First-principles data

Compound	Symmetry	System	Functional	Remark	Result
cubic MoV3	Fm-3m, no. 225	Ti at the Mo position, 1 of 8 replaced	HSE06 hybrid DFT	-	mean density of states in a window of roughly ±0.4 eV centred on EF 1.070 states/eV per atom
cubic RuBa2H6	Fm-3m, no. 225	neutral Ru-site vacancy, 36-atom supercell, referenced to the pure elements	LAK	doubtful: it includes the strain energy of another functional's geometry	defect formation energy 6.19 eV
Y2SSeH2	P-3m1	-	PET-OMAD-S (machine-learned potential)	-	formation energy per atom -1.58 eV/atom
Mg9InSn2	P4/mmm	Zn substituting for In, 1 in 4	DFT (PBEsol)	-	energy of substitution 0.44 eV